Relaxed structures from a DFT study of Ag on Al's site in GaAlSb2 (P-4m2)

They can include metastable forms and reference structures, such as a clean host or a free molecule. Learned potentials proposed many of the starting structures, and made any amorphous part.

A periodic cell (12 Al, 12 Ga and 24 Sb atoms), relaxed in r2SCAN+rVV10:
48
Lattice="-4.3383 -8.6766 -6.1288 4.3383 -8.6766 6.1288 -8.6766 4.3383 6.1288" pbc="T T T"
Al -2.17 -10.845 -3.063
Al -6.508 -6.507 -3.063
Al -2.169 -6.506 -3.06
Sb -2.168 -13.014 -1.526
Sb -6.506 -8.675 -1.526
Sb -2.171 -8.677 -1.526
Sb -6.509 -4.339 -1.527
Sb -2.168 -4.337 -1.526
Ga 0 -13.017 0.004
Ga -4.338 -8.679 0.004
Ga 0 -8.675 -0.001
Ga -8.676 -4.34 0.004
Ga -4.339 -4.337 -0.001
Ga 0.001 -4.34 0.004
Sb 0.001 -15.187 1.523
Sb -4.337 -10.848 1.523
Sb -0.001 -10.845 1.52
Sb -8.675 -6.51 1.523
Sb -4.339 -6.507 1.52
Sb 0.001 -6.51 1.523
Sb -8.677 -2.169 1.521
Sb -4.337 -2.172 1.523
Sb -0.001 -2.168 1.521
Al -6.508 -10.845 3.066
Al -2.168 -10.845 3.068
Al 2.169 -10.845 3.066
Al -6.507 -6.506 3.068
Al -2.17 -6.507 3.066
Al 2.17 -6.506 3.068
Al -6.508 -2.168 3.066
Al -2.169 -2.168 3.068
Sb -6.506 -13.014 4.603
Sb -6.509 -8.677 4.602
Sb -2.168 -8.675 4.603
Sb 2.167 -8.677 4.602
Sb -6.506 -4.337 4.603
Sb -2.171 -4.338 4.602
Sb -6.509 0 4.602
Ga -4.339 -8.676 6.128
Ga 0 -8.679 6.133
Ga 4.338 -8.675 6.128
Ga -4.338 -4.34 6.133
Ga -0.001 -4.337 6.128
Ga -4.339 0.001 6.128
Sb -0.001 -6.507 7.649
Sb -4.339 -2.169 7.649
Sb -4.337 -6.51 7.652
Al -2.168 -6.506 9.197

A periodic cell (1 Ag, 11 Al, 12 Ga and 24 Sb atoms, charge -2), relaxed in r2SCAN+rVV10:
48
Lattice="-4.3383 -8.6766 -6.1288 4.3383 -8.6766 6.1288 -8.6766 4.3383 6.1288" pbc="T T T"
Al -6.488 -6.512 -3.124
Al -2.155 -10.82 -3.008
Sb -2.193 -13.025 -1.555
Sb -6.49 -8.653 -1.519
Sb -2.165 -8.676 -1.513
Sb -6.468 -4.365 -1.543
Sb -2.157 -4.344 -1.524
Ga -0.047 -13.067 0.002
Ga -8.674 -8.652 -0.003
Ga -4.296 -8.71 0.006
Ga -0.044 -8.719 0.01
Ga -8.623 -4.297 0.004
Ga -4.285 -4.301 -0.004
Ga -0.045 -4.269 0.009
Sb 0.009 -15.195 1.51
Sb -4.359 -10.868 1.549
Sb 0.01 -10.889 1.527
Sb -8.675 -6.486 1.53
Sb -4.332 -6.504 1.507
Sb 0.007 -6.492 1.476
Sb -8.664 -2.169 1.52
Sb -4.32 -2.146 1.547
Sb 0.034 -2.128 1.554
Al -2.149 -6.495 3.035
Al 2.149 -6.508 3.044
Al -6.515 -2.148 3.037
Al -6.521 -10.861 3.098
Al -2.161 -10.865 3.064
Al 2.148 -10.875 3.111
Al -6.495 -6.511 3.068
Ag -10.84 -2.178 3.057
Al -2.145 -2.142 3.075
Sb -6.512 -13.026 4.637
Sb -6.513 -8.677 4.618
Sb -2.161 -8.663 4.567
Sb 2.156 -8.673 4.567
Sb -6.532 -4.325 4.596
Sb -2.181 -4.333 4.596
Sb -6.528 0.007 4.614
Ga -4.307 -8.72 6.134
Ga 0 -8.674 6.12
Ga 4.294 -8.644 6.138
Ga -4.361 -4.349 6.131
Ga -0.01 -4.347 6.13
Sb -4.336 -2.164 7.646
Sb -4.371 -6.525 7.651
Sb -0.034 -6.514 7.66
Al -2.204 -6.5 9.203

A periodic cell (1 Ag, 11 Al, 12 Ga and 24 Sb atoms), relaxed in r2SCAN+rVV10:
48
Lattice="-4.3383 -8.6766 -6.1288 4.3383 -8.6766 6.1288 -8.6766 4.3383 6.1288" pbc="T T T"
Al -6.511 -6.538 -3.141
Sb -2.186 -12.998 -1.559
Sb -6.48 -4.382 -1.555
Sb -6.499 -8.667 -1.519
Sb -2.175 -8.643 -1.442
Sb -2.16 -4.384 -1.44
Ga -0.032 -13.08 -0.036
Ga -4.337 -8.703 0.027
Ga -0.003 -8.71 0.014
Ga -8.627 -4.307 -0.026
Ga -4.334 -4.339 0.008
Sb -0.007 -15.214 1.513
Sb -4.349 -10.894 1.538
Sb -0.001 -10.917 1.504
Sb -8.665 -6.487 1.517
Sb -4.356 -6.516 1.544
Sb 0.014 -6.517 1.522
Sb -8.671 -2.177 1.532
Sb -4.316 -2.156 1.539
Sb 0.013 -2.136 1.531
Al -2.158 -10.879 3.044
Al -2.162 -6.508 3.04
Ag -10.852 -2.175 3.046
Al -6.508 -2.171 3.02
Al -6.515 -10.873 3.068
Al -6.517 -6.521 3.084
Al -10.83 -6.431 3.051
Al -2.15 -2.164 3.068
Sb -6.495 -13.044 4.611
Sb -6.51 -8.706 4.61
Sb -2.159 -8.69 4.559
Sb 2.166 -8.73 4.566
Sb -6.524 -4.333 4.6
Sb -2.183 -4.349 4.595
Sb -6.508 -0.005 4.599
Ga -4.305 -8.738 6.096
Ga 0.001 -8.704 6.09
Ga -4.358 -4.355 6.117
Ga -0.008 -4.356 6.101
Ga -8.66 0.011 6.139
Ga -4.338 0.006 6.116
Sb -4.351 -6.552 7.625
Sb -0.028 -6.533 7.629
Sb -4.335 -2.18 7.642
Al -6.514 -6.61 9.161
Al -2.191 -6.522 9.169
Al -6.505 -2.181 9.169
Ga -4.356 -4.333 12.216

A periodic cell (1 Ag, 11 Al, 12 Ga and 24 Sb atoms, atomic moments summing to 1.1 μB), relaxed in r2SCAN+rVV10:
48
Lattice="-4.3383 -8.6766 -6.1288 4.3383 -8.6766 6.1288 -8.6766 4.3383 6.1288" pbc="T T T"
Al -6.556 -6.504 -3.103
Sb -2.184 -13.021 -1.53
Sb -6.501 -8.665 -1.542
Sb -2.159 -8.705 -1.521
Sb -6.513 -4.339 -1.532
Sb -2.153 -4.322 -1.521
Ga -0.027 -17.314 0.019
Ga -0.03 -13.041 0.008
Ga -8.665 -8.677 -0.012
Ga -4.327 -8.683 -0.015
Ga -0.012 -8.691 -0.014
Ga -8.668 -4.316 0.026
Ga -4.327 -4.345 -0.027
Sb -4.349 -10.857 1.521
Sb -0.015 -10.869 1.525
Sb -8.656 -6.512 1.522
Sb -4.337 -6.514 1.513
Sb -0.003 -6.51 1.506
Sb -4.286 -2.167 1.509
Sb 0.024 -2.149 1.515
Sb -0.035 -15.173 1.565
Sb -8.61 -2.167 1.567
Ag -10.837 -2.175 3.04
Al -6.444 -2.176 3.048
Al -6.51 -10.841 3.078
Al -2.183 -10.838 3.066
Al 2.147 -10.837 3.065
Al -10.829 -6.512 3.051
Al -6.497 -6.517 3.076
Al -2.167 -6.501 3.052
Al -2.134 -2.164 3.058
Sb -6.514 -12.997 4.64
Sb -6.509 -8.684 4.633
Sb -2.179 -8.668 4.603
Sb 2.152 -8.664 4.61
Sb -6.501 -4.341 4.605
Sb -2.177 -4.335 4.592
Sb -6.496 -0.004 4.599
Ga -0.015 -8.67 6.131
Ga -4.338 -4.338 6.131
Ga -0.015 -4.342 6.119
Ga -8.674 0.01 6.112
Ga -4.334 -8.693 6.16
Sb -4.356 -6.505 7.664
Sb -0.06 -6.502 7.657
Sb -4.334 -2.167 7.652
Al -2.205 -6.491 9.22
Al -6.516 -2.168 9.171

A periodic cell (1 Ag, 11 Al, 12 Ga and 24 Sb atoms, charge -1, atomic moments summing to 0.6 μB), relaxed in r2SCAN+rVV10:
48
Lattice="-4.3383 -8.6766 -6.1288 4.3383 -8.6766 6.1288 -8.6766 4.3383 6.1288" pbc="T T T"
Al -6.504 -6.507 -3.121
Al -2.154 -10.774 -3.042
Sb -2.193 -12.989 -1.55
Sb -6.498 -8.646 -1.516
Sb -2.172 -8.639 -1.463
Sb -6.481 -4.356 -1.541
Sb -2.158 -4.347 -1.466
Ga -0.03 -17.318 -0.003
Ga -0.043 -13.056 -0.01
Ga -8.676 -8.65 -0.002
Ga -4.325 -8.693 0.024
Ga -0.022 -8.7 0.024
Ga -8.631 -4.292 0.001
Ga -4.319 -4.308 0.012
Ga -0.008 -4.288 0.021
Sb -0.006 -15.185 1.519
Sb 0.002 -10.888 1.523
Sb -8.668 -6.477 1.529
Sb -4.346 -6.498 1.532
Sb 0.012 -6.491 1.512
Sb -8.665 -2.159 1.531
Sb -4.317 -2.138 1.548
Sb 0.02 -2.119 1.55
Sb -4.355 -10.865 1.55
Al -2.158 -6.487 3.047
Al -6.511 -2.148 3.036
Al -6.519 -10.851 3.091
Al -2.162 -10.855 3.063
Al 2.159 -10.898 3.071
Al -6.506 -6.502 3.085
Al 2.162 -6.499 3.054
Ag -10.846 -2.159 3.055
Al -2.15 -2.142 3.081
Sb -6.506 -13.017 4.632
Sb -6.514 -8.676 4.621
Sb -2.16 -8.661 4.571
Sb 2.163 -8.691 4.578
Sb -6.529 -4.315 4.606
Sb -2.184 -4.328 4.606
Sb -6.517 0.013 4.61
Ga -4.308 -8.715 6.121
Ga 0 -8.673 6.114
Ga -4.362 -4.335 6.134
Ga -0.011 -4.338 6.126
Sb -4.356 -6.524 7.642
Sb -0.033 -6.509 7.654
Sb -4.337 -2.156 7.653
Al -2.198 -6.495 9.198

A periodic cell (1 Ag, 11 Al, 12 Ga and 24 Sb atoms, charge +2), relaxed in r2SCAN+rVV10:
48
Lattice="-4.3383 -8.6766 -6.1288 4.3383 -8.6766 6.1288 -8.6766 4.3383 6.1288" pbc="T T T"
Ga -4.35 -8.64 -6.085
Al -6.617 -6.491 -3.064
Sb -2.156 -8.751 -1.561
Sb -6.508 -8.684 -1.557
Sb -2.173 -4.305 -1.558
Sb -2.174 -13.035 -1.488
Sb -6.544 -4.307 -1.494
Ga -4.333 -8.676 -0.06
Ga -0.012 -13.02 0.036
Ga -4.341 -4.375 -0.047
Ga -8.699 -4.323 0.065
Sb -4.35 -10.841 1.51
Sb -0.037 -10.848 1.548
Sb -8.627 -6.542 1.519
Sb -4.331 -6.534 1.505
Sb -0.019 -6.531 1.511
Sb -4.251 -2.179 1.49
Sb 0.03 -2.184 1.487
Sb -0.07 -15.16 1.649
Sb -8.569 -2.158 1.634
Al -10.813 -6.571 3.001
Ag -10.824 -2.188 3.037
Al -2.111 -2.189 3.038
Al -6.501 -10.822 3.081
Al -2.211 -10.812 3.076
Al 2.137 -10.773 3.056
Al -6.48 -6.531 3.081
Al -2.177 -6.51 3.056
Al -6.377 -2.199 3.062
Sb -2.196 -8.665 4.644
Sb -6.475 -4.361 4.62
Sb -2.168 -4.343 4.596
Sb -6.473 -0.013 4.61
Sb -6.514 -12.97 4.67
Sb -6.502 -8.688 4.674
Sb 2.146 -8.624 4.667
Ga -8.681 -4.347 6.079
Ga -4.315 -4.339 6.132
Ga -0.02 -4.333 6.12
Ga -8.672 -0.046 6.063
Ga -4.309 -0.038 6.117
Ga -4.347 -8.668 6.202
Ga -0.032 -8.659 6.15
Sb -4.35 -6.484 7.702
Sb -0.084 -6.486 7.676
Sb -4.327 -2.183 7.674
Al -6.518 -2.162 9.158
Al -2.209 -6.481 9.255

A periodic cell (1 Ag, 11 Al, 12 Ga and 24 Sb atoms, charge +2, atomic moments summing to 1 μB), relaxed in r2SCAN+rVV10:
48
Lattice="-4.3383 -8.6766 -6.1288 4.3383 -8.6766 6.1288 -8.6766 4.3383 6.1288" pbc="T T T"
Al -6.493 -6.507 -3.071
Ag -2.162 -6.502 -3.02
Sb -2.177 -13.007 -1.515
Sb -6.503 -8.668 -1.518
Sb -2.162 -8.718 -1.479
Sb -6.503 -4.33 -1.517
Sb -2.187 -4.301 -1.459
Ga -4.338 -8.687 -0.002
Ga -8.679 -4.355 -0.017
Ga -4.355 -4.325 0.017
Sb 0.005 -15.166 1.498
Sb -4.341 -10.861 1.532
Sb -8.669 -6.516 1.515
Sb -4.336 -6.513 1.526
Sb 0.002 -6.515 1.531
Sb -8.686 -2.172 1.498
Sb -4.36 -2.146 1.55
Sb -0.016 -2.149 1.535
Sb 0 -10.861 1.553
Al -10.84 -6.504 3.024
Al -6.515 -10.843 3.055
Al -2.18 -10.837 3.066
Al -6.506 -6.505 3.053
Al -2.168 -6.5 3.056
Al -6.54 -2.177 3.082
Al -2.178 -2.165 3.07
Sb -6.501 -13.016 4.599
Sb -6.507 -8.675 4.598
Sb -2.168 -8.671 4.609
Sb 2.169 -8.667 4.625
Sb -6.509 -4.351 4.619
Sb -2.174 -4.336 4.603
Sb -6.516 0.01 4.61
Ga -4.346 -8.666 6.106
Ga -0.001 -8.681 6.122
Ga -8.671 -8.646 6.099
Ga -8.673 -4.353 6.128
Ga -4.332 -4.34 6.12
Ga -0.006 -4.334 6.115
Ga -8.67 -0.003 6.127
Ga -4.34 -0.013 6.108
Sb 0.007 -6.505 7.643
Sb -4.338 -2.172 7.647
Sb -4.331 -6.511 7.652
Al -6.494 -6.513 9.178
Al -2.161 -6.511 9.181
Al -6.501 -2.163 9.169
Ga -4.321 -4.347 12.235

A periodic cell (1 Ag, 11 Al, 12 Ga and 24 Sb atoms, charge +1, atomic moments summing to 0.5 μB), relaxed in r2SCAN+rVV10:
48
Lattice="-4.3383 -8.6766 -6.1288 4.3383 -8.6766 6.1288 -8.6766 4.3383 6.1288" pbc="T T T"
Al -6.554 -6.523 -3.123
Sb -2.186 -13.022 -1.54
Sb -6.5 -8.678 -1.546
Sb -2.148 -8.699 -1.501
Sb -6.514 -4.355 -1.538
Sb -2.148 -4.354 -1.494
Ga -0.036 -13.056 -0.016
Ga -4.33 -8.691 -0.022
Ga -4.338 -4.364 -0.032
Ga -8.672 -4.338 0.003
Sb -4.345 -10.875 1.511
Sb -0.016 -10.893 1.518
Sb -8.652 -6.526 1.512
Sb -4.342 -6.528 1.518
Sb 0 -6.529 1.518
Sb -4.29 -2.178 1.507
Sb 0.02 -2.153 1.511
Sb -0.027 -15.189 1.558
Sb -8.62 -2.185 1.565
Al -10.824 -6.501 3.025
Al -2.171 -6.518 3.046
Ag -10.843 -2.187 3.036
Al -6.45 -2.194 3.039
Al -2.136 -2.181 3.048
Al -6.508 -10.853 3.058
Al -2.182 -10.852 3.051
Al -6.501 -6.53 3.072
Sb -6.509 -13.013 4.624
Sb -6.516 -8.705 4.627
Sb -2.18 -8.689 4.601
Sb 2.158 -8.693 4.601
Sb -6.497 -4.356 4.607
Sb -2.175 -4.353 4.588
Sb -6.498 -0.015 4.596
Ga -4.342 -8.708 6.137
Ga -0.009 -8.69 6.111
Ga 4.319 -8.657 6.118
Ga -8.673 -4.363 6.114
Ga -4.332 -4.351 6.118
Ga -0.014 -4.354 6.102
Ga -8.66 -0.012 6.116
Ga -4.329 -0.02 6.101
Sb -0.054 -6.519 7.643
Sb -4.333 -2.184 7.644
Sb -4.351 -6.525 7.653
Al -6.523 -6.54 9.165
Al -2.198 -6.511 9.198
Al -6.509 -2.181 9.159

A periodic cell (1 Ag, 11 Al, 12 Ga and 24 Sb atoms, charge +1, atomic moments summing to 1.6 μB), relaxed in r2SCAN+rVV10:
48
Lattice="-4.3383 -8.6766 -6.1288 4.3383 -8.6766 6.1288 -8.6766 4.3383 6.1288" pbc="T T T"
Al -6.495 -6.521 -3.069
Ag -2.154 -6.52 -3.031
Sb -2.175 -13.036 -1.522
Sb -6.503 -8.687 -1.532
Sb -2.167 -8.747 -1.513
Sb -6.502 -4.344 -1.527
Sb -2.175 -4.301 -1.501
Ga -4.334 -8.706 -0.011
Ga -8.68 -4.368 -0.013
Ga -4.339 -4.344 -0.002
Sb 0.001 -15.189 1.49
Sb -4.344 -10.873 1.52
Sb 0.003 -10.871 1.539
Sb -8.671 -6.535 1.507
Sb -4.328 -6.528 1.505
Sb 0.002 -6.53 1.505
Sb -8.67 -2.185 1.48
Sb -4.352 -2.171 1.529
Sb -0.006 -2.166 1.526
Al -10.839 -6.54 3.04
Al -6.5 -6.522 3.041
Al -2.162 -6.516 3.046
Al -6.515 -10.861 3.056
Al -2.179 -10.856 3.058
Al -6.529 -2.19 3.076
Al -2.174 -2.179 3.062
Sb -6.504 -13.032 4.591
Sb -6.505 -8.688 4.586
Sb -2.166 -8.685 4.592
Sb 2.165 -8.671 4.612
Sb -6.507 -4.367 4.601
Sb -2.174 -4.352 4.589
Sb -6.515 -0.01 4.599
Ga -8.668 -8.671 6.108
Ga -4.343 -8.68 6.107
Ga -0.003 -8.694 6.122
Ga -8.682 -4.372 6.113
Ga -4.332 -4.355 6.118
Ga -0.009 -4.354 6.115
Ga -8.676 -0.008 6.122
Ga -4.339 -0.027 6.108
Ga -8.666 4.317 6.11
Sb -4.333 -6.522 7.644
Sb 0.003 -6.522 7.638
Sb -4.338 -2.188 7.639
Al -6.498 -6.505 9.186
Al -2.165 -6.526 9.183
Al -6.507 -2.178 9.166

A periodic cell (1 Ag, 23 Al, 24 Ga and 48 Sb atoms, atomic moments summing to 1.1 μB), relaxed in r2SCAN+rVV10:
96
Lattice="8.6766 0 -12.2576 4.3383 13.0149 -6.1288 8.6766 4.3383 12.2576" pbc="T T T"
Al 10.841 6.504 -15.312
Al 10.854 10.84 -15.323
Sb 10.842 8.675 -13.77
Sb 10.854 13.01 -13.78
Sb 15.197 12.966 -13.81
Ga 13.043 13.027 -12.285
Ga 8.674 4.347 -12.248
Ga 8.673 8.679 -12.248
Ga 13.008 8.663 -12.245
Sb 8.647 2.173 -10.762
Sb 17.345 15.186 -10.765
Sb 8.681 6.519 -10.721
Sb 12.996 6.489 -10.715
Sb 13.03 10.843 -10.749
Sb 8.675 10.854 -10.727
Al 6.506 2.174 -9.186
Ag 10.848 2.173 -9.191
Al 10.833 6.524 -9.153
Al 6.503 10.845 -9.187
Al 15.188 10.839 -9.197
Al 10.858 10.855 -9.213
Al 15.187 15.176 -9.212
Sb 10.791 4.351 -7.674
Sb 10.849 8.709 -7.651
Sb 15.187 8.671 -7.652
Sb 10.885 13.012 -7.689
Sb 15.201 13.013 -7.658
Sb 6.509 4.345 -7.639
Sb 6.507 8.673 -7.644
Sb 6.516 13.011 -7.648
Ga 12.958 4.345 -6.163
Ga 8.716 13.016 -6.166
Ga 4.344 0.002 -6.13
Ga 4.338 4.34 -6.124
Ga 8.688 4.4 -6.124
Ga 4.338 8.678 -6.121
Ga 8.678 8.688 -6.126
Ga 13.016 8.681 -6.133
Ga 13.029 13.019 -6.142
Ga 17.363 13.01 -6.129
Sb 4.342 2.173 -4.603
Sb 8.691 2.193 -4.639
Sb 4.334 6.509 -4.596
Sb 8.66 6.538 -4.575
Sb 13.016 6.514 -4.611
Sb 4.35 10.847 -4.596
Sb 17.355 10.848 -4.601
Sb 8.682 10.858 -4.611
Sb 13.018 10.855 -4.611
Sb 13.024 15.188 -4.611
Sb 17.36 15.185 -4.607
Al 2.172 2.163 -3.058
Al 6.524 2.172 -3.084
Al 10.851 6.507 -3.07
Al 15.184 6.509 -3.068
Al 6.517 10.812 -3.052
Al 10.848 10.846 -3.07
Al 15.183 10.852 -3.069
Al 15.192 15.182 -3.066
Al 6.494 6.501 -3.049
Sb 2.165 4.334 -1.517
Sb 6.504 4.321 -1.522
Sb 10.847 4.332 -1.533
Sb 15.183 4.334 -1.538
Sb 6.497 8.646 -1.5
Sb 10.845 8.677 -1.525
Sb 15.176 8.682 -1.525
Sb 10.848 13.015 -1.525
Sb 15.186 13.017 -1.518
Ga 0.007 0.002 0.005
Ga 4.326 4.313 0.018
Ga 8.677 4.337 -0.011
Ga 13.02 4.335 -0.01
Ga 8.675 8.666 -0.002
Ga 13.01 8.68 -0.001
Ga 8.664 13 -0.02
Ga 13.014 13.016 -0.002
Sb 4.336 2.116 1.485
Sb 8.676 6.502 1.526
Sb 13.006 6.51 1.517
Sb 8.684 10.835 1.526
Sb 13.014 10.853 1.524
Sb 13.011 15.186 1.526
Al 6.494 2.163 3.045
Al 10.832 15.174 3.047
Al 6.5 6.497 3.064
Al 10.84 6.501 3.068
Al 10.849 10.837 3.067
Al 15.181 10.843 3.064
Sb 6.481 4.327 4.605
Sb 10.844 4.334 4.614
Sb 10.843 8.671 4.614
Sb 10.852 13.014 4.603
Ga 8.664 4.334 6.123
Ga 8.674 8.673 6.135
Sb 8.68 6.505 7.656

A periodic cell (1 Ag, 23 Al, 24 Ga and 48 Sb atoms, charge -1, atomic moments summing to 0.6 μB), relaxed in r2SCAN+rVV10:
96
Lattice="8.6766 0 -12.2576 4.3383 13.0149 -6.1288 8.6766 4.3383 12.2576" pbc="T T T"
Al 10.87 10.843 -15.322
Sb 10.846 8.667 -13.781
Sb 10.86 13.027 -13.799
Sb 15.233 12.986 -13.796
Ga 8.678 8.659 -12.25
Ga 8.694 13.015 -12.271
Ga 13.051 13.037 -12.3
Ga 13.01 8.663 -12.247
Sb 13.029 10.851 -10.754
Sb 17.35 15.191 -10.762
Sb 8.668 2.162 -10.739
Sb 8.689 6.49 -10.73
Sb 12.989 6.485 -10.721
Sb 8.679 10.846 -10.739
Ag 10.843 2.167 -9.216
Al 6.52 6.498 -9.192
Al 15.187 10.842 -9.193
Al 6.509 10.855 -9.188
Al 10.858 10.85 -9.212
Al 10.833 6.486 -9.147
Sb 6.524 4.324 -7.663
Sb 10.844 4.313 -7.654
Sb 6.512 8.677 -7.655
Sb 10.849 8.69 -7.664
Sb 15.18 8.67 -7.653
Sb 10.862 13.015 -7.685
Sb 15.194 13.019 -7.655
Sb 6.501 13.016 -7.636
Ga 4.361 4.336 -6.139
Ga 8.707 4.392 -6.145
Ga 12.962 4.379 -6.132
Ga 4.348 8.687 -6.118
Ga 8.682 8.684 -6.129
Ga 13.007 8.681 -6.131
Ga 8.701 13.03 -6.143
Ga 13.016 13.024 -6.144
Ga 17.365 13.013 -6.131
Sb 4.345 2.172 -4.611
Sb 8.689 2.194 -4.637
Sb 4.341 6.509 -4.603
Sb 8.665 6.53 -4.583
Sb 13.024 6.532 -4.587
Sb 17.355 10.85 -4.601
Sb 4.354 10.868 -4.611
Sb 8.678 10.855 -4.615
Sb 13.005 10.863 -4.618
Sb 13.051 15.189 -4.606
Sb 17.374 15.187 -4.605
Al 2.176 2.158 -3.061
Al 6.525 2.17 -3.085
Al 10.851 2.166 -3.083
Al 2.172 6.485 -3.055
Al 10.845 6.518 -3.061
Al 15.184 6.515 -3.056
Al 6.516 10.841 -3.055
Al 15.169 10.849 -3.08
Al 10.839 10.856 -3.068
Al 10.868 15.182 -3.083
Al 15.211 15.183 -3.063
Al 6.502 6.502 -3.048
Sb 15.168 4.321 -1.555
Sb 2.158 4.32 -1.504
Sb 6.5 4.32 -1.516
Sb 10.844 4.336 -1.532
Sb 6.497 8.66 -1.511
Sb 10.836 8.689 -1.52
Sb 15.168 8.694 -1.536
Sb 10.852 13.021 -1.52
Sb 15.188 13.012 -1.523
Ga 4.325 4.287 0.033
Ga 8.679 4.336 -0.005
Ga 13.016 4.338 -0.011
Ga 17.31 4.379 -0.005
Ga 17.314 8.642 0.007
Ga 8.67 8.68 0.005
Ga 13.006 8.678 -0.003
Ga 8.672 12.999 -0.002
Ga 13.015 13.009 -0.003
Sb 4.377 2.114 1.541
Sb 8.655 6.508 1.525
Sb 12.978 6.51 1.518
Sb 8.695 10.841 1.548
Sb 13.025 10.848 1.53
Sb 13.015 15.181 1.526
Al 15.177 6.51 3.006
Al 10.824 15.17 3.041
Al 6.487 6.491 3.065
Al 10.822 6.5 3.059
Al 10.864 10.831 3.079
Sb 6.482 4.33 4.616
Sb 10.843 4.338 4.613
Sb 10.852 8.663 4.616
Sb 10.859 13.014 4.606
Ga 8.661 4.333 6.124
Ga 8.675 8.673 6.131
Sb 8.679 6.507 7.656

A periodic cell (1 Ag, 23 Al, 24 Ga and 48 Sb atoms, charge -2), relaxed in r2SCAN+rVV10:
96
Lattice="8.6766 0 -12.2576 4.3383 13.0149 -6.1288 8.6766 4.3383 12.2576" pbc="T T T"
Al 10.873 10.852 -15.312
Sb 10.849 8.676 -13.771
Sb 10.874 13.029 -13.781
Sb 15.181 13.016 -13.797
Ga 8.7 13.017 -12.266
Ga 13.07 12.977 -12.265
Ga 8.68 8.661 -12.235
Ga 13.017 8.654 -12.231
Sb 17.336 15.179 -10.77
Sb 8.669 2.171 -10.731
Sb 8.691 6.487 -10.724
Sb 12.989 6.475 -10.73
Sb 8.674 10.849 -10.73
Sb 13.005 10.825 -10.717
Ag 10.84 2.168 -9.202
Al 6.52 6.504 -9.185
Al 10.848 10.849 -9.187
Al 15.182 10.834 -9.185
Al 6.506 10.862 -9.176
Al 10.843 6.504 -9.136
Sb 6.532 4.326 -7.654
Sb 10.844 4.335 -7.665
Sb 10.855 13.02 -7.677
Sb 15.191 13.018 -7.657
Sb 6.513 8.68 -7.642
Sb 10.835 8.703 -7.642
Sb 15.175 8.67 -7.635
Sb 6.505 13.021 -7.623
Ga 4.367 4.332 -6.13
Ga 8.73 4.375 -6.138
Ga 12.957 4.375 -6.134
Ga 4.344 8.693 -6.109
Ga 8.68 8.702 -6.102
Ga 13 8.682 -6.111
Ga 13.013 13.034 -6.144
Ga 17.359 13.015 -6.126
Ga 8.708 13.074 -6.12
Sb 4.346 2.166 -4.598
Sb 8.684 2.169 -4.64
Sb 4.338 6.505 -4.602
Sb 8.665 6.529 -4.59
Sb 13.024 6.522 -4.578
Sb 17.353 10.847 -4.595
Sb 4.359 10.869 -4.601
Sb 8.658 10.883 -4.604
Sb 12.999 10.87 -4.613
Sb 13.046 15.188 -4.596
Sb 17.379 15.188 -4.601
Al 6.538 2.172 -3.081
Al 10.842 2.171 -3.085
Al 6.512 6.51 -3.056
Al 10.84 6.528 -3.057
Al 10.826 10.867 -3.064
Al 15.163 10.866 -3.074
Al 15.21 15.188 -3.061
Al 2.178 2.166 -3.045
Al 2.173 6.493 -3.045
Al 15.182 6.524 -3.043
Al 6.511 10.852 -3.013
Sb 2.169 4.331 -1.498
Sb 6.52 4.34 -1.545
Sb 10.846 4.341 -1.533
Sb 15.169 4.321 -1.549
Sb 6.496 8.658 -1.512
Sb 10.831 8.697 -1.512
Sb 15.172 8.71 -1.531
Sb 10.818 13.033 -1.521
Sb 15.185 13.022 -1.51
Ga 4.372 4.285 0.007
Ga 8.678 4.332 -0.006
Ga 13.014 4.343 -0.007
Ga 17.313 4.385 0.009
Ga 17.322 8.636 0.013
Ga 8.662 8.677 0.019
Ga 13.007 8.676 0.003
Ga 8.617 12.981 -0.013
Ga 12.991 13.013 -0.007
Sb 4.337 2.173 1.535
Sb 8.65 6.498 1.531
Sb 12.979 6.506 1.532
Sb 13.019 10.847 1.533
Sb 13.012 15.181 1.528
Sb 8.691 10.838 1.554
Al 6.5 2.173 3.02
Al 15.187 6.508 3.018
Al 10.812 15.175 3.037
Al 6.477 6.496 3.072
Al 10.816 6.502 3.069
Al 10.855 10.832 3.087
Sb 6.478 4.326 4.61
Sb 10.845 4.338 4.62
Sb 10.855 8.665 4.628
Sb 10.854 13.019 4.609
Ga 8.652 4.336 6.125
Ga 8.673 8.669 6.144
Sb 8.679 6.5 7.67
